When CdZnO2 (I-42d) is calculated with r²SCAN, the D_calc is 6.30 g/cm3, the formation energy ΔEcp relative to the most competing phases is 56 meV atom⁻¹ and the E_coh per atom is 3.45 eV per atom.

We ran r²SCAN on La2AlN3 (C2/c) and found that its E_form is -1.58 eV per atom.